Calculated properties

DFT-r2SCAN predicts that B₄Nb₂V in Immm (remark: without LO-TO splitting) has a top optical phonon of 914 cm-1.
PBEsol+SOC gives ordered SnS₀.₄Te₀.₆ in Cm (remark: doubtful: it includes the strain energy of another functional's geometry) an energy of formation of -0.32 eV/atom.
PBEsol on HSE06 bands + SOC gives ordered ZnGe₀.₅Si₀.₅N₂ in I4̄2m an electron mobility at 300 K (mean over directions) of 774.5 cm²/(V s), an electron mobility at 300 K (in the basal plane) of 850.8 cm²/(V s), an electron mobility at 300 K (along c) of 622.0 cm²/(V s), an electron mobility at 300 K (along the stress) of 622.0 cm²/(V s), an electron mobility at 300 K (across the stress, on average) of 850.8 cm²/(V s) and a hole mobility at 300 K (mean over directions) of 31.56 cm²/(V s).
DFT-PBEsol predicts that Ge₂Pd₂Y in I4/mmm (+1% strain applied along the [100] axis) (remark: without LO-TO splitting) has a top optical phonon of 269 cm-1.